Simulation summary

## InTe, sheet, two layers, turned 180°, Te over In
DFT-LDA results
calculated min. direct gap: 0.986 eV

## InGaS2 (indium gallium sulfide), free-standing 2D crystal
HSE06@PBE results
remark: doubtful
ionisation energy: 6.73 eV

## VSSe, free-standing 2D crystal, bilayer, 0° twist, Se atop S
PBE+D3(BJ) results
total magnetic moment per atom: 0.17 μB/atom

## TiWV2O8 (P2), 2 + 2 superlattice
SCAN results
total magnetic moment per atom: 0.33 μB/atom

## V2NbCN2 (Amm2, #38)
GGA-PBEsol results
average volume per atom: 9.8 Å3/atom

## lead chloride (PbCl2), free-standing 2D crystal, parallel-stacked bilayer, Cl on top of Cl
HSE06@PBE results
E_vac − E_CBM: 4.05 eV

## NaAuO (sodium gold oxide) (Cmme, #67)
GGA-PBEsol results
remark: doubtful
directional harmonic mean hole mass ⟨1/mh*⟩⁻¹: 1.451 m0

## AlGaP2 (aluminum gallium phosphide) (P-4m2, #115), 3/3 superlattice
GGA-PBE results
directional harmonic mean hole mass ⟨1/mh*⟩⁻¹: 0.281 m0

## BiSbSTe2, free-standing 2D crystal, double layer, interlayer rotation 180°, Te at the Sb top site
r2SCAN+D4 results
remark: doubtful
E_vac − E_CBM: 4.26 eV

## MoWSSe3 (P3m1, #156), 2/2 superlattice
PBE+D3(BJ) results
density: 7.954 g/cm3
average nearest-neighbor distance: 2.489 Å
unit-cell parameter a: 3.244 Å
length of lattice vector c: 25.15 Å
average nearest-neighbor distance around W (CN = 6): 2.503 Å
average nearest-neighbor distance around Mo (CN = 6): 2.495 Å

## Li2AgAuPd2O4 (Pmm2, #25), 2/2 superlattice
DFT-LDA results
remark: doubtful: it includes the strain energy of another functional's geometry
formation energy from the elements: -0.87 eV atom⁻¹

## WSSe, sheet, two layers, turned 180°, S over a hollow
HSE06@PBE results
remark: doubtful
ionisation energy: 4.53 eV

## SnHfO4 (tin hafnium oxide) (Cmmm, #65)
GGA-PBE results
directional harmonic mean hole mass ⟨1/mh*⟩⁻¹: 1.738 m0

## ScCdInC2 (scandium cadmium indium carbide) (P-4m2, #115)
MACE-MPA-0 (machine-learned potential) results
average volume per atom: 17.5 Å3/atom

## chalcopyrite AgAlSe2 (I-42d)
PET-MAD-S 1.6 (machine-learned potential) results
formation energy from the elements: -0.74 eV atom⁻¹

## TiSSe, sheet, two layers, turned 180°, S over Se
rev-vdW-DF2 results
remark: doubtful
work function Φ: 5.64 eV

## HfZrSnSiO8 (Pmm2, #25), 2/2 superlattice
GGA-PBE results
average volume per atom: 12.3 Å3/atom

## Zr2MoWN4 (zirconium molybdenum tungsten nitride) (P-6m2, #187), 3/3 superlattice
GGA-PBE results
average volume per atom: 12.9 Å3/atom

## W2S3Se (P3m1, #156)
PBE+D3(BJ) results
mean electronic dielectric constant ε∞: 12.07
mean long-wavelength refractive index: 3.474

## bismuth selenide (Bi2Se3), free-standing 2D crystal, parallel-stacked bilayer, Se on top of Se
PBE+D3(BJ) results
unit-cell parameter a: 4.114 Å
average nearest-neighbor distance: 2.898 Å
thickness t measured between outermost atomic centres: 17.58 Å
center-to-center interlayer distance: 10.53 Å

## Bi2Se2Te, sheet
r2SCAN+D3(BJ) results
ionisation energy: 6.16 eV

## TiAu (P-3m1), 4 + 4 superlattice
DFT-LDA results
D(E) averaged from about 0.4 eV below to about 0.4 eV above EF: 0.891 states/eV per atom

## PtAu (Cmmm), 1 + 1 superlattice
GGA-PBE results
average volume per atom: 17.0 Å3/atom

## Co3Ge2 (cobalt germanide) (P-6m2, #187)
GGA-PBEsol results
total magnetic moment per atom: 0.37 μB/atom

## H2CaCdO2Cl2 (P3m1, #156), 1/1 superlattice
GW (G0W0@PBE) results
calculated band gap: 5.26 eV

## La2Br3Cl3 (P-6, #174), 1/1 superlattice
GGA-PBEsol results
remark: doubtful
electron effective mass: 3.40 m0

## PdFe2 intermetallic (I4/mmm, #139)
revTPSS results
total magnetic moment per atom: 2.00 μB/atom

## CsRbO2 (cesium rubidium oxide) (Pmmn, #59), 1/1 superlattice
MACE-MPA-0+D3(BJ) (machine-learned potential) results
average volume per atom: 25.2 Å3/atom

## Cd4SSeTe2 (Pm, #6)
DFT-LDA results
remark: doubtful: it includes the strain energy of another functional's geometry
formation energy from the elements: -0.42 eV atom⁻¹

## AlBNAs (P3m1)
mBJ results
electron effective mass: 0.28 m0

## ZrWN2 (zirconium tungsten nitride) (P-3m1, #164)
GGA-PBE results
density: 11.23 g/cm3
average nearest-neighbor distance: 2.229 Å
unit-cell parameter a: 2.953 Å
length of lattice vector c: 5.930 Å
average nearest-neighbor distance around Zr (CN = 6): 2.325 Å

## AuAgInSn intermetallic (P2/m, #10), 2/2 superlattice
MACE-MPA-0 (machine-learned potential) results
remark: doubtful: it relaxed to a cell whose proportions differ from the given one's by over 8%
isotropic shear modulus μ (Hill approximation): 8.37 GPa
modulus of elasticity (Hill average): 23.67 GPa